{"formula": "beta-trisilicon tetranitride", "case": "missing N atom next to Ge incorporated on the Si sublattice, charge 0, spin 1/2, on the N site with 3 Si at a mean 1.73 Å, about Cs symmetry, nucleus: N with 3 Si at 1.71 to 1.72 Å, 4.69 Å from the atom with the most spin", "xc": "r2SCAN on HSE06 geometries", "remark": "in a test radical the isotropic part was over 25% off the all-electron value", "isotropic hyperfine parameter A_iso of ¹⁴N [MHz]": 25.8, "¹⁴N anisotropic hyperfine constant b (A∥ = a + 2b) [MHz]": 4.44}